| crystal | system | method | remark | bond length Al-F [Å] | shortest bond length Al-O [Å] | longest bond length Al-O [Å] | bond length Al-Cl (to the adsorbate) [Å] |
|---|---|---|---|---|---|---|---|
| F/a-Al<sub>2</sub>O<sub>3</sub> at 7.2 F atoms nm⁻² | surface Al atom (bonded to F and 3 O, and to Cl of the adsorbate; 1.6 Å below the adsorbate-free surface's top heavy atom) beside intact adsorbed AlMe2Cl, adsorbate coverage of 0.90 per nm² | r2SCAN+rVV10 | one small patch, and a learned potential made the glass; the surface is metastable, as it has a lower form; a bond of the surface opens | 1.81 | 1.83 | 1.94 | 2.30 |